DFT results

crystal, case, theory, remark, d_Mo-H [Å], shortest Mo–Mo bond length [Å], longest Mo–Mo bond [Å], minimum Mo–C bond distance to the adsorbed species [Å], d_max(Mo–C) to the adsorbate [Å]
uncovered (110) face of molybdenum, "surface Mo atom (bonded to H and 10 Mo, and to 3 C of the adsorbate; 0.2 Å above the adsorbate-free surface's top heavy atom) beside reacted Mo(C6H6)2 (split into C12H11Mo (on Mo) and H (on Mo)), adsorption density 0.89 nm⁻²", r2SCAN+rVV10, other products may be lower, 1.86, 2.68, 3.24, 2.17, 2.52